Simulation summary

## BuNH2 adsorbed on amorphous SiO2 with 2.1 OSiMe3 and 2.1 OH per nm², molecular adsorption, coverage 0.69 nm⁻²
rev-vdW-DF2//r2SCAN+rVV10 results
remark: not checked against measurements; distant slab atoms move, so it may depend on the cell's size; one small patch, and a learned potential made the glass; the surface is metastable, as it has a lower form
adsorption energy (negative if bound): -0.93 eV